Relaxed structures from a DFT study of SiHI2 adsorbed on Co/Si-terminated CoSi(100) precovered with 1.9 (EtCp) per nm²

They can include metastable forms and reference structures, such as a clean host or a free molecule. Learned potentials proposed many of the starting structures, and made any amorphous part.

A slab (C21Co64H28I2Si65), relaxed in rev-vdW-DF2 with the first 64 atoms held:
180
Lattice="12.4992 0 0 0 12.4992 0 0 0 25" pbc="T T F"
Co 0 2.219 6
Co 6.25 2.219 6
Co 3.125 5.344 6
Co 9.374 5.344 6
Co 0 8.469 6
Co 6.25 8.469 6
Co 3.125 11.594 6
Co 9.374 11.594 6
Si 0.983 0 6.055
Si 7.232 0 6.055
Si 4.107 3.125 6.055
Si 10.357 3.125 6.055
Si 0.983 6.25 6.055
Si 7.232 6.25 6.055
Si 4.107 9.374 6.055
Si 10.357 9.374 6.055
Si 4.687 0.58 6.874
Si 10.937 0.58 6.874
Co 2.468 1.562 6.929
Co 8.718 1.562 6.929
Si 1.562 3.704 6.874
Si 7.812 3.704 6.874
Co 5.593 4.687 6.929
Co 11.842 4.687 6.929
Si 4.687 6.829 6.874
Si 10.937 6.829 6.874
Co 2.468 7.812 6.929
Co 8.718 7.812 6.929
Si 1.562 9.954 6.874
Si 7.812 9.954 6.874
Co 5.593 10.937 6.929
Co 11.842 10.937 6.929
Co 4.687 2.468 8.21
Co 10.937 2.468 8.21
Co 1.562 5.593 8.21
Co 7.812 5.593 8.21
Co 4.687 8.718 8.21
Co 10.937 8.718 8.21
Co 1.562 11.842 8.21
Co 7.812 11.842 8.21
Si 0.58 1.562 8.264
Si 6.829 1.562 8.264
Si 3.704 4.687 8.264
Si 9.954 4.687 8.264
Si 0.58 7.812 8.264
Si 6.829 7.812 8.264
Si 3.704 10.937 8.264
Si 9.954 10.937 8.264
Co 5.344 0 9.139
Co 11.594 0 9.139
Si 3.125 0.983 9.084
Si 9.374 0.983 9.084
Co 2.219 3.125 9.139
Co 8.469 3.125 9.139
Si 0 4.107 9.084
Si 6.25 4.107 9.084
Co 5.344 6.25 9.139
Co 11.594 6.25 9.139
Si 3.125 7.232 9.084
Si 9.374 7.232 9.084
Co 2.219 9.374 9.139
Co 8.469 9.374 9.139
Si 0 10.357 9.084
Si 6.25 10.357 9.084
Co 0.011 2.221 10.422
Co 6.26 2.213 10.419
Co 3.147 5.347 10.415
Co 9.391 5.355 10.417
Co 0.013 8.477 10.412
Co 6.276 8.478 10.428
Co 3.143 11.597 10.418
Co 9.396 11.597 10.418
Si 0.983 0.004 10.487
Si 7.233 0.007 10.479
Si 4.104 3.107 10.493
Si 10.354 3.115 10.497
Si 0.987 6.25 10.473
Si 7.245 6.256 10.494
Si 4.119 9.379 10.483
Si 10.357 9.37 10.497
Si 10.947 0.548 11.348
Co 2.463 1.527 11.334
Co 8.714 1.535 11.328
Si 1.566 3.684 11.301
Si 7.818 3.694 11.294
Co 5.603 4.655 11.299
Co 11.841 4.673 11.33
Si 4.715 6.814 11.296
Si 10.949 6.809 11.314
Co 2.492 7.802 11.309
Si 1.589 9.936 11.307
Si 7.848 9.934 11.314
Co 5.592 10.933 11.331
Co 11.844 10.934 11.329
Si 4.695 0.546 11.35
Co 8.74 7.79 11.385
Co 4.692 2.435 12.593
Co 10.944 2.433 12.589
Co 1.622 5.609 12.557
Co 7.864 5.6 12.586
Co 4.748 8.726 12.601
Co 10.952 8.694 12.602
Co 1.605 11.829 12.582
Co 7.859 11.854 12.566
Si 0.585 7.783 12.749
Si 3.735 4.65 12.832
Si 6.873 7.776 12.836
Si 9.956 10.913 12.832
Si 0.579 1.51 12.875
Si 6.831 1.519 12.873
Si 10.003 4.674 12.876
Si 3.705 10.893 12.859
Co 2.179 3.103 13.402
Co 8.441 3.102 13.386
Si 6.326 4.038 13.432
Co 5.352 6.175 13.412
Si 3.249 7.144 13.426
Si 0.081 10.254 13.42
Si 6.365 10.285 13.418
Si 0.071 4.032 13.465
Co 11.713 6.165 13.495
Co 2.206 9.222 13.493
Si 3.136 0.935 13.582
Si 9.389 0.94 13.577
Co 8.454 9.32 13.554
Co 5.399 12.33 13.561
Co 11.648 12.329 13.566
Si 9.504 7.083 13.661
H 2.469 3.3 15.4
H 8.621 3.253 15.374
Si 0.241 6.363 15.437
C 4.455 12.148 15.436
C 3.334 0.645 15.546
C 9.579 0.666 15.546
C 9.124 8.703 15.48
C 10.719 12.191 15.454
C 9.003 7.208 15.554
H 4.953 8.832 15.636
H 10.079 9.201 15.642
C 5.665 0.359 15.655
C 11.913 0.424 15.668
H 1.62 5.835 15.728
C 7.846 9.258 15.725
H 4.296 11.092 15.658
H 10.596 11.137 15.697
C 7.606 6.979 15.947
H 6.619 12.388 15.891
H 0.373 12.463 15.902
H 2.391 0.322 16.003
H 8.634 0.337 15.996
C 5.329 1.726 16.016
C 11.552 1.79 16.009
C 3.969 1.893 16.011
C 10.188 1.931 15.996
H 4.757 6.365 16.048
I 1.373 8.932 15.962
H 7.678 10.294 16.026
H 10.034 4.066 16.109
H 7.185 5.986 16.104
H 9.76 6.672 16.143
C 6.929 8.164 16.067
H 6.056 2.513 16.221
H 12.26 2.592 16.218
C 9.393 3.175 16.202
H 3.869 4.023 16.226
C 3.203 3.146 16.253
C 5.507 8.362 16.477
C 4.798 7.078 16.894
H 3.763 7.277 17.204
H 5.471 9.102 17.3
C 8.633 3.21 17.533
H 1.719 2.256 17.594
C 2.396 3.123 17.556
H 7.997 4.107 17.6
H 7.995 2.322 17.658
H 1.792 4.034 17.665
H 5.322 6.583 17.726
I 11.823 6.008 17.814
H 3.076 3.053 18.418
H 9.346 3.239 18.369

A slab (C21Co64H28I2Si65), relaxed in rev-vdW-DF2 with the first 64 atoms held:
180
Lattice="12.4992 0 0 0 12.4992 0 0 0 25" pbc="T T F"
Co 0 2.219 6
Co 6.25 2.219 6
Co 3.125 5.344 6
Co 9.374 5.344 6
Co 0 8.469 6
Co 6.25 8.469 6
Co 3.125 11.594 6
Co 9.374 11.594 6
Si 0.983 0 6.055
Si 7.232 0 6.055
Si 4.107 3.125 6.055
Si 10.357 3.125 6.055
Si 0.983 6.25 6.055
Si 7.232 6.25 6.055
Si 4.107 9.374 6.055
Si 10.357 9.374 6.055
Si 4.687 0.58 6.874
Si 10.937 0.58 6.874
Co 2.468 1.562 6.929
Co 8.718 1.562 6.929
Si 1.562 3.704 6.874
Si 7.812 3.704 6.874
Co 5.593 4.687 6.929
Co 11.842 4.687 6.929
Si 4.687 6.829 6.874
Si 10.937 6.829 6.874
Co 2.468 7.812 6.929
Co 8.718 7.812 6.929
Si 1.562 9.954 6.874
Si 7.812 9.954 6.874
Co 5.593 10.937 6.929
Co 11.842 10.937 6.929
Co 4.687 2.468 8.21
Co 10.937 2.468 8.21
Co 1.562 5.593 8.21
Co 7.812 5.593 8.21
Co 4.687 8.718 8.21
Co 10.937 8.718 8.21
Co 1.562 11.842 8.21
Co 7.812 11.842 8.21
Si 0.58 1.562 8.264
Si 6.829 1.562 8.264
Si 3.704 4.687 8.264
Si 9.954 4.687 8.264
Si 0.58 7.812 8.264
Si 6.829 7.812 8.264
Si 3.704 10.937 8.264
Si 9.954 10.937 8.264
Co 5.344 0 9.139
Co 11.594 0 9.139
Si 3.125 0.983 9.084
Si 9.374 0.983 9.084
Co 2.219 3.125 9.139
Co 8.469 3.125 9.139
Si 0 4.107 9.084
Si 6.25 4.107 9.084
Co 5.344 6.25 9.139
Co 11.594 6.25 9.139
Si 3.125 7.232 9.084
Si 9.374 7.232 9.084
Co 2.219 9.374 9.139
Co 8.469 9.374 9.139
Si 0 10.357 9.084
Si 6.25 10.357 9.084
Co 0.022 2.234 10.421
Co 6.275 2.235 10.42
Co 3.137 5.346 10.415
Co 9.393 5.348 10.423
Co 0.018 8.475 10.413
Co 6.269 8.47 10.413
Co 3.134 11.599 10.423
Co 9.386 11.587 10.417
Si 4.115 3.129 10.485
Si 10.369 3.13 10.487
Si 0.981 6.24 10.49
Si 7.235 6.244 10.502
Si 4.107 9.389 10.476
Si 10.357 9.384 10.476
Si 0.981 12.494 10.506
Si 7.229 12.48 10.489
Si 4.689 0.564 11.295
Si 10.952 0.561 11.28
Co 8.728 1.525 11.301
Co 2.463 1.556 11.342
Si 1.565 3.68 11.344
Si 7.845 3.685 11.306
Si 4.705 6.821 11.286
Si 10.966 6.817 11.301
Co 2.467 7.81 11.311
Co 8.719 7.808 11.323
Si 1.572 9.932 11.343
Si 7.82 9.918 11.344
Co 5.588 10.907 11.324
Co 11.846 10.905 11.321
Co 5.614 4.676 11.385
Co 11.857 4.666 11.376
Co 4.749 2.468 12.565
Co 10.992 2.458 12.571
Co 1.569 5.579 12.594
Co 7.846 5.574 12.62
Co 4.726 8.721 12.557
Co 10.982 8.74 12.565
Co 1.569 11.808 12.607
Co 7.818 11.794 12.589
Si 6.868 1.505 12.834
Si 3.7 4.656 12.753
Si 9.983 4.663 12.804
Si 0.585 7.817 12.795
Si 6.834 7.793 12.839
Si 0.625 1.547 12.905
Si 3.704 10.886 12.879
Si 9.96 10.876 12.875
Si 9.468 0.865 13.409
Co 8.539 2.998 13.413
Si 3.198 7.13 13.397
Si 9.484 7.147 13.402
Co 5.305 12.47 13.389
Co 11.573 12.466 13.366
Si 3.202 0.906 13.455
Co 2.271 3.045 13.523
Si 6.425 3.917 13.54
Co 5.297 6.207 13.525
Co 11.619 6.231 13.51
Co 2.284 9.189 13.548
Co 8.521 9.19 13.563
Si 0.022 10.326 13.607
Si 6.253 10.312 13.578
Si 0.018 3.98 13.662
H 5.505 6.685 14.969
H 9.084 2.84 15.209
Si 5.284 4.897 15.305
H 5.598 0.154 15.386
C 12.369 5.597 15.423
C 1.345 8.943 15.39
C 7.559 9.013 15.429
H 0.919 5.863 15.542
C 6.452 10.028 15.539
H 12.352 0.381 15.578
C 11.903 4.171 15.575
C 11.271 6.469 15.63
H 1.17 7.887 15.585
H 7.383 7.958 15.646
C 2.576 9.604 15.647
C 0.249 9.959 15.566
C 8.78 9.701 15.656
I 3.054 3.591 15.937
H 11.362 7.529 15.861
H 3.51 9.085 15.865
H 9.722 9.214 15.905
C 10.468 4.318 15.97
C 10.143 5.645 16.025
H 11.801 9.646 16.024
H 5.506 9.72 15.999
C 8.464 11.074 16.016
C 7.108 11.267 16.005
H 7.025 0.913 16.121
C 2.275 10.946 16.116
C 0.919 11.137 16.141
C 6.358 0.04 16.218
C 9.458 3.258 16.212
H 0.017 3.506 16.201
H 9.211 11.842 16.218
H 9.148 6.025 16.27
H 3.026 11.682 16.401
H 10.698 1.501 16.47
C 0.164 12.357 16.523
H 8.566 3.715 16.666
H 1.867 1.144 16.934
C 9.927 2.057 17.018
H 11.717 12.055 17.009
H 9.092 1.374 17.23
C 0.937 0.819 17.418
C 5.59 0.101 17.544
H 4.972 1.01 17.596
I 6.141 5.386 17.627
H 0.347 1.716 17.653
H 4.935 11.725 17.668
H 10.351 2.383 17.98
H 6.293 0.112 18.39
H 1.207 0.332 18.367

A slab (C21Co64H28I2Si65), relaxed in rev-vdW-DF2 with the first 64 atoms held:
180
Lattice="12.4992 0 0 0 12.4992 0 0 0 25" pbc="T T F"
Co 0 2.219 6
Co 6.25 2.219 6
Co 3.125 5.344 6
Co 9.374 5.344 6
Co 0 8.469 6
Co 6.25 8.469 6
Co 3.125 11.594 6
Co 9.374 11.594 6
Si 0.983 0 6.055
Si 7.232 0 6.055
Si 4.107 3.125 6.055
Si 10.357 3.125 6.055
Si 0.983 6.25 6.055
Si 7.232 6.25 6.055
Si 4.107 9.374 6.055
Si 10.357 9.374 6.055
Si 4.687 0.58 6.874
Si 10.937 0.58 6.874
Co 2.468 1.562 6.929
Co 8.718 1.562 6.929
Si 1.562 3.704 6.874
Si 7.812 3.704 6.874
Co 5.593 4.687 6.929
Co 11.842 4.687 6.929
Si 4.687 6.829 6.874
Si 10.937 6.829 6.874
Co 2.468 7.812 6.929
Co 8.718 7.812 6.929
Si 1.562 9.954 6.874
Si 7.812 9.954 6.874
Co 5.593 10.937 6.929
Co 11.842 10.937 6.929
Co 4.687 2.468 8.21
Co 10.937 2.468 8.21
Co 1.562 5.593 8.21
Co 7.812 5.593 8.21
Co 4.687 8.718 8.21
Co 10.937 8.718 8.21
Co 1.562 11.842 8.21
Co 7.812 11.842 8.21
Si 0.58 1.562 8.264
Si 6.829 1.562 8.264
Si 3.704 4.687 8.264
Si 9.954 4.687 8.264
Si 0.58 7.812 8.264
Si 6.829 7.812 8.264
Si 3.704 10.937 8.264
Si 9.954 10.937 8.264
Co 5.344 0 9.139
Co 11.594 0 9.139
Si 3.125 0.983 9.084
Si 9.374 0.983 9.084
Co 2.219 3.125 9.139
Co 8.469 3.125 9.139
Si 0 4.107 9.084
Si 6.25 4.107 9.084
Co 5.344 6.25 9.139
Co 11.594 6.25 9.139
Si 3.125 7.232 9.084
Si 9.374 7.232 9.084
Co 2.219 9.374 9.139
Co 8.469 9.374 9.139
Si 0 10.357 9.084
Si 6.25 10.357 9.084
Co 0.009 2.207 10.416
Co 6.261 2.216 10.424
Co 3.13 5.345 10.418
Co 9.394 5.36 10.427
Co 0.01 8.475 10.421
Co 6.275 8.475 10.423
Co 3.138 11.592 10.427
Co 9.396 11.592 10.414
Si 7.242 0.002 10.473
Si 4.112 3.117 10.475
Si 10.36 3.111 10.487
Si 0.976 6.254 10.482
Si 7.245 6.272 10.491
Si 4.116 9.374 10.489
Si 10.354 9.367 10.51
Si 0.973 12.487 10.498
Si 10.955 0.545 11.335
Si 4.706 0.571 11.306
Co 8.733 1.535 11.307
Co 2.466 1.559 11.318
Si 1.558 3.681 11.305
Si 7.843 3.704 11.273
Co 11.857 4.646 11.302
Co 5.604 4.671 11.314
Si 4.733 6.819 11.306
Si 10.94 6.808 11.318
Co 2.488 7.79 11.318
Si 1.57 9.903 11.335
Si 7.828 9.94 11.316
Co 5.591 10.943 11.325
Co 8.722 7.803 11.387
Co 11.843 10.903 11.37
Co 10.958 2.448 12.584
Co 4.757 2.468 12.648
Co 1.584 5.592 12.587
Co 7.862 5.625 12.591
Co 4.762 8.708 12.602
Co 10.958 8.688 12.607
Co 1.554 11.768 12.594
Co 7.851 11.871 12.571
Si 3.676 4.689 12.69
Si 6.883 1.502 12.835
Si 0.582 7.814 12.829
Si 3.724 10.843 12.836
Si 9.96 10.942 12.804
Si 0.58 1.506 12.873
Si 9.986 4.689 12.852
Si 6.858 7.755 12.929
Si 3.104 0.78 13.348
Co 8.463 3.103 13.366
Si 0.065 4.024 13.45
Si 6.405 4.023 13.387
Co 11.627 6.168 13.402
Si 3.224 7.14 13.418
Si 6.33 10.338 13.436
Co 2.259 3.011 13.532
Co 5.299 6.097 13.501
Co 2.295 9.206 13.531
Co 8.459 9.367 13.521
Co 5.285 12.435 13.522
Co 11.628 12.379 13.525
Si 9.407 0.944 13.574
Si 9.46 7.136 13.655
Si 0.093 10.238 13.701
Si 4.104 2.821 14.756
H 2.372 3.106 15.117
H 10.367 9.378 15.337
H 8.758 3.465 15.392
C 9.387 8.915 15.356
C 1.923 9.814 15.447
C 10.731 12.261 15.424
C 11.9 0.544 15.627
C 9.557 0.689 15.551
C 9.219 7.445 15.615
C 2.356 8.468 15.638
H 2.546 10.692 15.637
C 8.179 9.564 15.686
C 0.429 9.843 15.667
H 10.629 11.212 15.688
H 0.4 0.156 15.824
H 1.893 5.666 15.781
H 3.381 8.201 15.897
H 5.194 8.677 15.92
H 8.076 10.635 15.868
H 8.612 0.321 15.97
C 11.485 1.876 16.029
I 5.025 5.087 15.95
I 5.102 0.716 16.104
C 10.115 1.95 16.056
H 10.035 6.92 16.127
C 1.208 7.671 16.082
C 0.111 8.48 16.117
C 7.886 7.349 16.231
H 12.177 2.683 16.27
H 10.712 4.729 16.26
C 7.276 8.575 16.267
H 0.041 10.658 16.29
C 9.255 3.125 16.354
H 0.265 5.794 16.448
H 11.622 8.151 16.427
C 1.275 6.235 16.499
H 7.453 6.409 16.567
C 5.903 8.94 16.731
H 5.839 10.039 16.824
H 8.402 2.812 16.983
C 9.989 4.304 16.975
H 9.289 5.096 17.271
H 10.544 3.987 17.872
C 1.838 6.06 17.917
H 2.841 6.503 18.006
H 5.518 7.201 18.005
C 5.473 8.299 18.052
H 1.918 4.993 18.176
H 4.442 8.583 18.309
H 1.186 6.549 18.656
H 6.133 8.622 18.87
